Calculated properties

| crystal | system | theory | result |
|---|---|---|---|
| α-LiSiNO | (100) face, 7.8 Å slab | GGA-PBEsol | average nearest-neighbour interatomic distance 1.689 Å; slab thickness d between the centres of the outermost atoms 6.232 Å; minimum nearest-neighbour distance 1.580 Å |
| polar orthorhombic ZrO2 | (100) face, 7.8 Å slab | LDA | average nearest-neighbour interatomic distance 2.013 Å; slab thickness d between the centres of the outermost atoms 7.102 Å; minimum nearest-neighbour distance 2.008 Å |
| RuCo2 | (100) surface slab, ~9 Å thick ({10-12} of the parent hexagonal lattice), outermost Co replaced by Al | GGA-PBEsol | average nearest-neighbour interatomic distance 2.435 Å; thickness t measured between outermost atomic centres 7.708 Å; minimum distance d_min from a substitution site to any atom in the rest of the slab 2.402 Å |